With r2SCAN, we obtain for K3CaIrO6 (space group R-3c) a N(EF) of 0.64 per eV per atom.
With r2SCAN, we obtain for ScRh2Cu (space group P4/mmm) a N(EF) of 1.00 per eV per atom.
Calculations on CoRh3Sb4 (space group Pm) with r2SCAN yield a N(EF) of 0.39 per eV per atom.
With r2SCAN, we obtain for PrRh3C (space group Pm-3m) a N(EF) of 0.14 per eV per atom.
With r2SCAN, we obtain for TiNbMnRh (space group P4mm) a N(EF) of 0.45 per eV per atom.
With r2SCAN, we obtain for ScO (scandium(II) oxide) (space group P6_3/mmc) a N(EF) of 0.30 per eV per atom.
Calculations on CaLaPd2Pt6B2 (space group P6/mmm) with r2SCAN yield a N(EF) of 0.24 per eV per atom.
Calculations on CuAl2Se3S (space group P1) with r2SCAN yield a N(EF) of 0.30 per eV per atom.
With r2SCAN, we obtain for Ca2NiRh3Si4 (space group P-4m2) a N(EF) of 0.59 per eV per atom.
With r2SCAN, we obtain for Zr2Si (dizirconium silicide) (space group I4/mmm) a N(EF) of 0.54 per eV per atom.
Calculations on ScHfCoRu (space group F-43m) with r2SCAN yield a N(EF) of 0.29 per eV per atom.
Calculations on Ti4VB6 (space group Cmmm) with r2SCAN yield a N(EF) of 0.49 per eV per atom.
With r2SCAN, we obtain for Hf2Ir5Sn (space group Pbam) a N(EF) of 0.34 per eV per atom.
Calculations on TaCo3In2 (space group P4/mmm) with r2SCAN yield a N(EF) of 0.33 per eV per atom.
Calculations on LaAuGa3 (space group I-4m2) with r2SCAN yield a N(EF) of 0.27 per eV per atom.
Calculations on Ti5NiRh4 (space group P4/mmm) with r2SCAN yield a N(EF) of 1.10 per eV per atom.